Simulation summary

HgZnSe2 [Pmc21] was studied in r2SCAN meta-GGA, where its calculated bandgap equals 0.41 eV.
LiIn2AsTe2 [I-4m2] was studied in r²SCAN+D4, where its CBM effective mass equals 0.11 mₑ.
Within GGA-PBEsol, Li6PO5Br [F-43m] is found to have a total (electronic + ionic) dielectric constant of 9.8.
SnNb2O6 [C2/c] (-1.2% uniaxial strain parallel to [100]) was studied in r2SCAN meta-GGA (remark: without LO-TO splitting), where its highest Γ-point phonon frequency equals 894 cm⁻¹.
SrCu3Ag2 [Imm2] was studied in r²SCAN+SOC, where its formation enthalpy equals 0.06 eV atom⁻¹.
W4Se5Te3 [P3m1] (+2% uniaxial strain parallel to [1-100]) was studied in rVV10, where its E_strained − E_unstrained equals 4.045 meV per atom and its longitudinal stress in uniaxial tension (+) or compression (−) equals 2.748 GPa.
Sc2ZrN3 [Immm] was studied in HSE06 hybrid DFT (remark: without LO-TO splitting), where its highest Γ-point phonon frequency equals 566 cm⁻¹.
Within rVV10, HfSn4S6Se4 [P3m1] ((0001) in-plane biaxial strain of -1.5%) (remark: without LO-TO splitting) is found to have a highest Γ-point phonon frequency of 332 cm⁻¹.
Within HSE06+D3(BJ), MgThIBr5 [Cm] is found to have a calculated bandgap of 4.07 eV.
Within DSH, CsScSe2 [R3m] is found to have a calculated bandgap of 2.94 eV.
Within r2SCAN meta-GGA, BaNiGa [P63/mmc] is found to have a product of resistivity and electron mean free path along the c direction of 19.54 10⁻¹⁶ Ω m².
In experiments on unstrained PbTe (Fm-3m), the refractive index is 5.73 (extrapolated to infinite wavelength). In experiments on unstrained PbTe (NaCl type, Fm-3m), the electronic permittivity is 32.8 (300 K). rock-salt PbTe (+3.6% uniaxial strain parallel to [111]) was studied in r2SCAN meta-GGA (remark: doubtful), where its mean clamped-ion dielectric constant equals 22.38 and its orientationally averaged refractive index in the long-wavelength limit equals 4.731.
Within HSE06 hybrid DFT, Be2SnZn2Se5 [Imm2] is found to have a calculated bandgap of 0.89 eV.
Within HSE06 hybrid DFT, TaNbAl6 [P4/mmm] is found to have a calculated bandgap of 0.00 eV.
Within r²SCAN+D3(BJ), SbSCl [P3m1] is found to have an atomic volume of 26.3 A^3/atom.
SrLu2S2H4 [I4/mmm] was studied in r2SCAN meta-GGA, where its calculated bandgap equals 0.67 eV.
MgZrF6 [R-3] was studied in revPBE0+SOC (remark: without LO-TO splitting), where its highest Γ-point phonon frequency equals 643 cm⁻¹.
Within r2SCAN meta-GGA, MgSi2O5 [Cmcm] is found to have a hole effective mass (harmonic mean over directions) of 2.818 mₑ.
Ti3Ru2Ga [P4/mmm] was studied in GGA-PBEsol, where its bulk modulus B0 equals 185 GPa.
Within HSE06 hybrid DFT, ZrPdSi2 [R-3m] (remark: without LO-TO splitting) is found to have a highest Γ-point phonon frequency of 328 cm⁻¹.
Within HSE06 hybrid DFT, Sr4Se3Te [I4/mmm] is found to have a calculated bandgap of 2.89 eV.
CaMgIn2 [Fm-3m] was studied in SevenNet-0 (machine-learned potential), where its G_VRH equals 4.58 GPa, its polycrystalline Young's modulus (Hill) equals 13.17 GPa, its elastic stiffness c11 equals 38.27 GPa, its elastic stiffness c12 equals 33.92 GPa, its elastic stiffness c44 equals 7.50 GPa and its Voigt-Reuss-Hill Poisson ratio ν_VRH equals 0.438.
Within HSE06 hybrid DFT, CaCo2B2O [I4/mmm] is found to have a calculated bandgap of 0.00 eV.
AgAlTe2 [I-42d] ((110) in-plane biaxial strain of -1.6%) was studied in r2SCAN meta-GGA (remark: without LO-TO splitting), where its highest Γ-point phonon frequency equals 320 cm⁻¹.